Calculated properties

At the GGA-PBEsol level, monoclinic Sc2Nb2AuCu (space group Cm, #8) (-0.75% (001) biaxial strain) shows a maximum distance from Au to its first-shell neighbors of 3.157 Å.

At the r²SCAN level, orthorhombic ThAu (space group Cmcm, #63) (+1.5% (001) biaxial strain) shows a maximum distance from Au to its first-shell neighbors of 3.336 Å and a strain along the (001) plane normal of -1.828 %.

According to GGA-PBE, orthorhombic Ni2AuIn3 (space group Cmmm, #65) has a maximum distance from Au to its first-shell neighbors of 2.876 Å.

At the GGA-PBE level, monoclinic Au2P3 (space group C2/m, #12) (under an applied pressure of 6 GPa) shows a maximum distance from Au to its first-shell neighbors of 2.330 Å and a ΔV/V of -6.285 %.

According to GGA-PBEsol, monoclinic AuIn4 (space group C2/m, #12) (+1% (100) biaxial strain) has a maximum distance from Au to its first-shell neighbors of 2.814 Å and a strain along the (100) plane normal of -1.055 %.

At the GGA-PBEsol level, orthorhombic LiLa4AuO8 (space group Cmmm, #65) (under uniaxial strain of +3% in the [001] direction) shows a maximum distance from Au to its first-shell neighbors of 2.017 Å and an average lateral strain of -0.625 %.

According to GGA-PBEsol, Au3Ag5 (space group Pm) (-1% uniaxial strain along [100]) has a maximum distance from Au to its first-shell neighbors of 2.905 Å and an average lateral strain of 0.414 %.

According to GGA-PBEsol, PtPdAuCd (space group P2/m) (+1.5% biaxial strain in the (001) plane) has a maximum distance from Au to its first-shell neighbors of 2.931 Å and a strain along the (001) plane normal of -1.360 %.

According to GGA-PBE, monoclinic RhPt2Pd2Au3 (space group P2/m, #10) (-1% (001) biaxial strain) has a maximum distance from Au to its first-shell neighbors of 2.931 Å and a strain along the (001) plane normal of 1.052 %.

According to GGA-PBE, orthorhombic AuZn2Sn2 (space group Ccc2, #37) (under uniaxial strain of +0.75% in the [010] direction) has a maximum distance from Au to its first-shell neighbors of 2.887 Å and an average lateral strain of -0.284 %.

According to r²SCAN, PdAuBi8 (space group C222) (-3% biaxial strain in the (100) plane) has a maximum distance from Au to its first-shell neighbors of 3.037 Å and a strain along the (100) plane normal of 3.403 %.

According to GGA-PBEsol, orthorhombic Ni3Au (space group Imm2, #44) (+0.5% (010) biaxial strain) has a maximum distance from Au to its first-shell neighbors of 2.680 Å and a strain along the (010) plane normal of -0.405 %.

At the GGA-PBEsol level, CoAuCu2Sn4 (space group P2/m) (-2% biaxial strain in the (001) plane) shows a maximum distance from Au to its first-shell neighbors of 2.775 Å and a strain along the (001) plane normal of 2.346 %.

According to GGA-PBEsol, CsAuTe (space group Pmma) (-2.4% biaxial strain in the (001) plane) has a maximum distance from Au to its first-shell neighbors of 2.620 Å and a strain along the (001) plane normal of 2.406 %.

According to GGA-PBEsol, orthorhombic PdAu7 (space group Cmmm, #65) (under uniaxial strain of -2% in the [100] direction) has a maximum distance from Au to its first-shell neighbors of 2.915 Å and an average lateral strain of 0.882 %.

At the GGA-PBEsol level, orthorhombic AuPb4 (space group Ccce, #68) shows a maximum distance from Au to its first-shell neighbors of 2.999 Å.

According to GGA-PBE, AuCuSn8 (space group C222) (+0.5% biaxial strain in the (001) plane) has a maximum distance from Au to its first-shell neighbors of 2.952 Å.

According to GGA-PBEsol, NiAuSn8 (space group C222) (+3% biaxial strain in the (001) plane) has a maximum distance from Au to its first-shell neighbors of 2.927 Å and a strain along the (001) plane normal of -2.240 %.

At the GGA-PBE level, AuCuSn2 (space group Pnnm) (+2% uniaxial strain along [001]) shows a maximum distance from Au to its first-shell neighbors of 2.880 Å and an average lateral strain of -0.698 %.

At the GGA-PBE level, orthorhombic CoAuIn2 (space group Cmmm, #65) (+2% (100) biaxial strain) shows a maximum distance from Au to its first-shell neighbors of 2.906 Å and a strain along the (100) plane normal of -1.418 %.

At the GGA-PBEsol level, orthorhombic Pd2Au (space group Immm, #71) shows a maximum distance from Au to its first-shell neighbors of 2.793 Å.

According to GGA-PBE, LiAuS (space group Fddd) (+1% biaxial strain in the (100) plane) has a maximum distance from Au to its first-shell neighbors of 2.334 Å and a strain along the (100) plane normal of -1.035 %.

At the GGA-PBEsol level, orthorhombic AuAg2Sn (space group Pmm2, #25) shows a maximum distance from Au to its first-shell neighbors of 3.067 Å.

According to GGA-PBEsol, Mn2AuAl (space group Pmmm) has a maximum distance from Au to its first-shell neighbors of 2.802 Å.